Simulation summary

At the r²SCAN+rVV10 level, a film of I4/mcm Fe2B(101) on Pna21 MgSiN2(100) shows a shortest distance across of 1.96 Å and an interface dipole of 0.466 eV.

According to r2SCAN, a Co3Ir electrode on amorphous Al2O3 (remark: a learned potential made the glass; this method failed a lab check: effective work function on HfO₂) has an effective work function of 4.76 eV.

At the r²SCAN+rVV10 with HSE06 band edges level, a Fm-3m Li2O(111)/R-3m B6O(0001) junction shows a valence offset (film less substrate) of 1.29 eV and a conduction offset (film less substrate) of 5.15 eV.

At the r²SCAN+rVV10 with HSE06 band edges level, P4/mmm FeNi(001) on P-4m2 AlInP2(001) [zincblende (100)] (remark: this method failed a lab check: a barrier's change between two metals on one substrate) shows an electron barrier of 1.05 eV and a hole barrier of 1.14 eV.

At the r²SCAN+rVV10 level, a film of P-3m1 BaMg2As2(0001) on Pmn21 Cu2MgSiSe4(010) shows a work of separation of 0.655 J/m², a shortest distance across of 2.22 Å and an interface dipole of -0.622 eV.

According to r²SCAN+rVV10 with HSE06 band edges, an I41/a ZrGeO4(001)/I-43d Sc4C3(100) junction has a valence offset (film less substrate) of -4.53 eV and a conduction offset (film less substrate) of 0.327 eV.

According to r²SCAN+rVV10, a film of Fm-3m Na2Se(110) on P21/m TiS3(001) has a work of separation of 0.309 J/m², a shortest distance across of 3.00 Å and an interface dipole of -0.416 eV.

According to r²SCAN+rVV10, a film of P212121 BaSiO3(001) on C2/m Ca3V2O8(100) has a work of separation of 0.991 J/m², a shortest distance across of 2.19 Å and an interface dipole of -0.387 eV.

According to r²SCAN+rVV10 with HSE06 band edges, Fm-3m Ir(100)/P63/mmc YCuO2(11-22) (remark: this method failed a lab check: a barrier's change between two metals on one substrate) has an electron barrier of 2.62 eV and a hole barrier of 1.31 eV.

At the r²SCAN+rVV10 level, a film of R-3m SrNiF6(10-10) on P-421m BaSe3(100) shows a work of separation of 0.906 J/m², a shortest distance across of 2.57 Å and an interface dipole of 2.12 eV.

According to r²SCAN+rVV10 with HSE06 band edges, a R-3m NaInS2(10-14)/Ibam Ba2ZnBi2(011) junction has a valence offset (film less substrate) of -3.08 eV and a conduction offset (film less substrate) of -0.307 eV.

According to r²SCAN+rVV10, a film of Fm-3m CaO(100) on Fm-3m MgO(100) has a work of separation of 0.473 J/m², a shortest distance across of 2.21 Å and an interface dipole of -0.521 eV.

According to r2SCAN, the Mn-Co-Al compound Mn3Co4Al (Im-3m, No. 229) has a magnetic moment of 1.51 μB per atom.

At the r²SCAN+rVV10 level, a film of Fm-3m K2S(111) on P63/mmc WSe2(0001) shows a work of separation of 0.236 J/m², a shortest distance across of 3.29 Å and an interface dipole of -1.02 eV.

According to r²SCAN+rVV10 with HSE06 band edges, Fm-3m PbSe(100) on Fm-3m CaO(100) has a valence offset (film less substrate) of 1.52 eV and a conduction offset (film less substrate) of -3.48 eV.

At the HSE06 with r²SCAN's spin-orbit shift level, a vertical ScOBr/HfS2 heterostructure of monolayers shows a calculated lower sheet's gap of 2.01 eV and a calculated upper sheet's gap of 4.83 eV.